First-principles data

With DFT-HSE06, we obtain for antimony trioxide (P63mc) (external pressure of 12 GPa) a strong optical absorption onset E_onset at 10 μm⁻¹ of 2.869 eV, a R at 589 nm of 26.51 %, an index of refraction at 589 nm of 3.113, a k at 589 nm of 0.164, an index of refraction at 193 nm of 2.588 and a k at 193 nm of 1.800. In experiments on Sb2O3 (phase not stated) at ambient pressure, the refractive index is 2.087 (at 589 nm, 3-coordinate polymorph).

With evGW0@r²SCAN, we obtain for MgCdZnSe3 (magnesium cadmium zinc selenide) (P63mc) (external pressure of 1.5 GPa) a strong optical absorption onset E_onset at 10 μm⁻¹ of 3.904 eV, a R at 589 nm of 16.79 %, an index of refraction at 589 nm of 2.389, a k at 589 nm of 0.000, an index of refraction at 193 nm of 2.504 and a k at 193 nm of 1.474.

Calculations on SrTa2O6 (P4/mmm) (+2% biaxial strain in the (001) plane, other dimensions held) with DFT-HSE06 yield a strong optical absorption onset E_onset at 10 μm⁻¹ of 4.661 eV, a R at 589 nm of 12.33 %, an index of refraction at 589 nm of 2.083, a k at 589 nm of 0.000, an index of refraction at 193 nm of 2.179 and a k at 193 nm of 1.054.

With DFT-r2SCAN, we obtain for Mg7MnO8 (magnesium manganese oxide) (P4/mmm) (+0.5% [110] uniaxial strain) a strong optical absorption onset E_onset at 10 μm⁻¹ of 5.672 eV, a R at 589 nm of 7.882 %, an index of refraction at 589 nm of 1.781, a k at 589 nm of 0.000, an index of refraction at 193 nm of 2.067 and a k at 193 nm of 0.298.

With DFT-r2SCAN, we obtain for PbCu2SiTe4 (I222) a strong optical absorption onset E_onset at 10 μm⁻¹ of 1.562 eV, a R at 589 nm of 44.16 %, an index of refraction at 589 nm of 4.263, a k at 589 nm of 1.685, an index of refraction at 193 nm of 1.300 and a k at 193 nm of 1.951.

With B1WC, we obtain for Ge2SSeTe2 (P2) a strong optical absorption onset E_onset at 10 μm⁻¹ of 2.237 eV, a R at 589 nm of 36.63 %, an index of refraction at 589 nm of 4.055, a k at 589 nm of 0.201, an index of refraction at 193 nm of 1.940 and a k at 193 nm of 2.138.

With r²SCANh, we obtain for K4NaLiB2P4 (Cm) (at 1 GPa) a strong optical absorption onset E_onset at 10 μm⁻¹ of 3.122 eV, a R at 589 nm of 17.19 %, an index of refraction at 589 nm of 2.416, a k at 589 nm of 0.000, an index of refraction at 193 nm of 1.882 and a k at 193 nm of 1.191.

Calculations on IrAsTe (Pca21) ([010] axis strained by -2.25%, remaining dimensions unchanged) with DFT-HSE06 yield a strong optical absorption onset E_onset at 10 μm⁻¹ of 2.509 eV, a R at 589 nm of 38.81 %, an index of refraction at 589 nm of 4.303, a k at 589 nm of 0.073, an index of refraction at 193 nm of 2.123 and a k at 193 nm of 2.610.

Calculations on Ta2VO6 (tantalum vanadium oxide) (P42/mnm) (biaxial ε∥ = +3%, (001) plane) with SCAN (remark: not the ground state) yield a strong optical absorption onset E_onset at 10 μm⁻¹ of 1.470 eV, a R at 589 nm of 20.50 %, an index of refraction at 589 nm of 2.244, a k at 589 nm of 0.876, an index of refraction at 193 nm of 2.177 and a k at 193 nm of 1.273.

With DFT (LDA), we obtain for tin telluride (Pnma) a strong optical absorption onset E_onset at 10 μm⁻¹ of 1.046 eV, a R at 589 nm of 58.18 %, an index of refraction at 589 nm of 4.602, a k at 589 nm of 3.554, an index of refraction at 193 nm of 0.881 and a k at 193 nm of 1.843. When SnTe (rock salt, Fm-3m) is measured, the refractive index is 6.5 (300 K).

Calculations on CaCu2GeSe4 (I-4) with N12-SX yield a strong optical absorption onset E_onset at 10 μm⁻¹ of 1.952 eV, a R at 589 nm of 33.54 %, an index of refraction at 589 nm of 3.588, a k at 589 nm of 0.737, an index of refraction at 193 nm of 2.246 and a k at 193 nm of 1.316.

Calculations on thortveitite (Sc2Si2O7) (C2/m) (at 10 GPa) with GW (G0W0@HSE06) yield a strong optical absorption onset E_onset at 10 μm⁻¹ of 8.957 eV, a R at 589 nm of 6.505 %, an index of refraction at 589 nm of 1.685, a k at 589 nm of 0.000, an index of refraction at 193 nm of 1.827 and a k at 193 nm of 0.000. Experimentally, Sc2Si2O7 (thortveitite, C2/m) at ambient pressure has a refractive index of 1.809 (single crystal, at 589 nm, greatest principal value).

With DFT-PBEsol, we obtain for lead titanate (R3m) (cell parameters taken from PbHfO3) a strong optical absorption onset E_onset at 10 μm⁻¹ of 3.092 eV, a R at 589 nm of 22.93 %, an index of refraction at 589 nm of 2.838, a k at 589 nm of 0.000, an index of refraction at 193 nm of 2.214 and a k at 193 nm of 2.256. Experiment gives unstrained PbTiO3 (tetragonal, P4mm) a refractive index of 2.75 (at 589 nm).

With DFT-PBEsol, we obtain for OsCuC5N6O (I4mm) a strong optical absorption onset E_onset at 10 μm⁻¹ of 2.936 eV, a R at 589 nm of 11.98 %, an index of refraction at 589 nm of 2.057, a k at 589 nm of 0.051, an index of refraction at 193 nm of 1.310 and a k at 193 nm of 0.768.

With DFT-PBEsol, we obtain for K2CuAuBr6 (potassium copper gold bromide) (I4/mmm) a strong optical absorption onset E_onset at 10 μm⁻¹ of 0.690 eV, an index of refraction at 589 nm of 1.145, a k at 589 nm of 1.102, an index of refraction at 193 nm of 2.115 and a k at 193 nm of 0.751.

With DFT-PBEsol, we obtain for GaAl4P4As (R3m) ([0001]–[11-20] shear strain: +3.6%) a strong optical absorption onset E_onset at 10 μm⁻¹ of 2.917 eV, a R at 589 nm of 31.49 %, an index of refraction at 589 nm of 3.557, a k at 589 nm of 0.045, an index of refraction at 193 nm of 1.212 and a k at 193 nm of 2.775.